Simulation summary

At the PBEsol ΔSCF on r²SCAN geometries level, a W atom (bonded to 1 H at 1.89 Å, 1 O at 2.33 Å and 6 W at 2.67 to 3.22 Å; bonded to the added H; in the electrode's outer plane) at H on O's site (1.3 Å outside the electrode's outer plane) in a stack of W(110)–amorphous HfO2–W(110) junction with O added at an areal density of 6.2 nm⁻² (remark: atoms' shifts narrowly missed their lab check; one small model of the interface; the stack has a lower, rebuilt form) shows a change in the same atom's W 4f binding energy on introducing the defect of -0.23 eV, a contribution of initial-state effects to the tungsten 4f XPS shift compared with the same atom without the defect of -0.24 eV and a final-state term of ΔEB(W 4f) relative to the same atom in the defect-free model of 0.01 eV.
According to HSE06 on r²SCAN+rVV10 geometries, Al2SSe2 quintuple layer of α-In2Se3 type (Se-Al-S-Al-Se from the top) (uniform switching path, fixed lattice constants) (remark: not checked against measurements; not at this method's own saddle) has a uniform polarization reversal barrier of 213.02 meV per 5-atom cell.
According to PBEsol on r²SCAN+rVV10 geometries, a shorted capacitor of wurtzite AlN (0001) between Ru(0001) electrodes (8 cation planes thick, hcp Ru strained to fit the film, abrupt single-domain model, with 1 N added for each outermost cation at its top interface, polarized away from the top interface) (remark: the same calculation in HSE06 missed its lab check) has an electron SBH at the interface on the tail side of the polarization vector of 2.76 eV, an electron barrier height for polarization directed toward the interface of 2.72 eV, a hole barrier height for polarization directed away from the interface of 1.46 eV and a hole barrier height for polarization directed toward the interface of 1.50 eV.
At the rev-vdW-DF2 level, outward diffusive transport of F at the mixed Si–Ti termination of TiSi(210) (axes b < c < a, the most weakly bound atom of an adsorbed layer of 10.3 F atoms/nm² (10 per cell), with the others left on the surface, from its most stable site up to 2.15 Å deep to that on the surface) (remark: not checked against measurements; metastable, as a structure with a displaced host atom lies over 1 eV lower; not the effective barrier, as the route passes a lower minimum that would trap the atom) shows an energy of the saddle point relative to the starting site, without zero-point energy of 0.09 eV.